DFT results

Compound  Space group  Method  Remark  net magnetic moment μ [μB per atom]
AsBaK  P6_3/mmc  r2SCAN+rVV10  -  0.0
AlMg2  P-62m  PBEsol  -  0.0
NbP2  C2/m  r2SCAN+rVV10  -  0.0
C2K2Pd  P-3m1  r2SCAN+rVV10  -  0.0
AgWO3(OH)·H2O  P2_1  r2SCAN+rVV10  -  0.0
Li3NaSe4Ti  P-43m  r2SCAN+rVV10  -  0.0
C2PrRu  Amm2  r²SCAN  4f moments left out  0.0
TiCuBe2  Fm-3m  r2SCAN+rVV10  the magnetic order is undecided  0.0
AuI3Li2  C222  r2SCAN+rVV10  -  0.0
Zr2Ni2Sn  P4/mbm  r²SCAN  -  0.0
Li2BaSiS4  I-42m  r²SCAN  -  0.0
Hg6In4Tl  P4/mmm  r²SCAN  -  0.0
AcAsS  P2_1/m  r2SCAN+D4  -  0.0
FNTi  Imma  r2SCAN+rVV10  -  0.0
BrCaSi  P6_3/mmc  r2SCAN+rVV10  -  0.0
B3O6Y  P-6c2  r²SCAN  -  0.0